DFT results

β-Si$_{3}$N$_{4}$ in P6$_{3}$/m, no. 176, Ge replacing N, charge -2, spin 1/2, on the N site with 3 Si at a mean 1.74 Å, about Cs symmetry, nucleus: N with 3 Si at 1.71 to 1.74 Å, 4.5 Å from the atom with the most spin, mean of 2 alike by DD-PBE0 on HSE06 geometries (remark: this charge is never the stable one) → ¹⁴N isotropic hyperfine coupling constant 5.47 MHz, ¹⁴N anisotropic hyperfine constant b (A∥ = a + 2b) 0.31 MHz, ¹⁴N quadrupole coupling constant e²qQ/h -2.09 MHz, atomic spin population (Voronoi partitioning) 0.008 electrons
wurtzite AlN, Al-site vacancy, charge -1, spin 1, about Cs symmetry, nucleus: N with 4 Al at 1.88 to 1.90 Å, 2.91 Å from the atom with the most spin, mean of 2 alike by DFT-HSE06 → ¹⁴N isotropic hyperfine coupling constant 1.72 MHz, ¹⁴N anisotropic hyperfine constant b (A∥ = a + 2b) 1.05 MHz, ¹⁴N quadrupole coupling constant e²qQ/h -0.06 MHz, atomic spin population (Voronoi partitioning) 0.035 electrons, net s-electron spin within the atom's projector augmented-wave sphere 0.002 electrons, atomic p spin population ρ$_{p}$ (PAW sphere) 0.026 electrons
wurtzite GaN in P63mc, Al on Ga's site next to interstitial N, charge +2, spin 1/2, about C1 symmetry, nucleus: N with 1 N at 1.18 Å and 2 Ga at 2.06 to 2.12 Å, 1.18 Å from the atom with the most spin by DFT-HSE06 → ¹⁴N isotropic hyperfine coupling constant 2.51 MHz, ¹⁴N anisotropic hyperfine constant b (A∥ = a + 2b) 16.9 MHz, ¹⁴N quadrupole coupling constant e²qQ/h 4.46 MHz, EFG asymmetry parameter η 0.16, atomic spin population (Voronoi partitioning) 0.270 electrons, net s-electron spin within the atom's projector augmented-wave sphere 0.004 electrons
cubic BN, B-site vacancy, charge 0, spin 3/2, about Td symmetry, nucleus: N with 3 B at 1.52 Å, with the most spin, mean of 4 alike by PBEsol on HSE06 geometries → ¹⁴N isotropic hyperfine coupling constant 12.9 MHz, ¹⁴N anisotropic hyperfine constant b (A∥ = a + 2b) 9.24 MHz, ¹⁴N quadrupole coupling constant e²qQ/h 1.52 MHz, atomic spin population (Voronoi partitioning) 0.537 electrons
Si$_{2}$N$_{2}$O in Cmc2$_{1}$, no. 36, interstitial H adjacent to interstitial H, charge +1, spin 1/2, about C1 symmetry, nucleus: N with 3 Si at 1.72 to 1.73 Å, 2.46 Å from the atom with the most spin by r2SCAN on HSE06 geometries (remark: this charge is never the stable one; in a test radical the isotropic part was over 25% off the all-electron value) → ¹⁴N isotropic hyperfine coupling constant 9.50 MHz, ¹⁴N anisotropic hyperfine constant b (A∥ = a + 2b) 3.28 MHz
InGaZnO$_{4}$ in P2/m, no. 10, Ga on the Zn site adjacent to N replacing O, Ga and Zn ordered in rows, charge +1, spin 1/2, on the O site with 2 Ga and 2 Zn at a mean 2.03 Å, about Cs symmetry, nucleus: N with 3 Ga at 1.93 to 1.96 Å, part of the defect and with the most spin by PBEsol on HSE06 geometries → ¹⁴N isotropic hyperfine coupling constant 24.6 MHz, ¹⁴N anisotropic hyperfine constant b (A∥ = a + 2b) 34.2 MHz, ¹⁴N quadrupole coupling constant e²qQ/h 3.23 MHz, atomic spin population (Voronoi partitioning) 0.730 electrons
diamond cubic Si in Fd-3m, Ge on Si's site next to interstitial N, charge 0, spin 1/2, about Cs symmetry, nucleus: N with 3 Si at 1.73 to 1.77 Å, part of the defect, 1.73 Å from the atom with the most spin by r2SCAN on HSE06 geometries (remark: rough, as it's sensitive to the k-mesh; in a test radical the isotropic part was over 25% off the all-electron value) → ¹⁴N isotropic hyperfine coupling constant 7.52 MHz, ¹⁴N anisotropic hyperfine constant b (A∥ = a + 2b) 0.96 MHz
HfSiO4 in I41/amd, N on O's site next to interstitial H, charge -1, spin 1/2, about C1 symmetry, nucleus: N with 1 H at 1.03 Å, 1 Si at 1.70 Å and 2 Hf at 2.18 to 2.28 Å, part of the defect, 3.86 Å from the atom with the most spin by DD-PBE0 on HSE06 geometries (remark: this charge is never the stable one) → ¹⁴N isotropic hyperfine coupling constant -0.16 MHz, ¹⁴N anisotropic hyperfine constant b (A∥ = a + 2b) 0.08 MHz, ¹⁴N quadrupole coupling constant e²qQ/h 2.23 MHz, atomic spin population (Voronoi partitioning) 0.001 electrons